ZrTi7N8 in Fm-3m, (100) surface by the study of adsorption in HSE06 (starting from r2SCAN's structures) => E_ads of CO (HSE06) -0.674 eV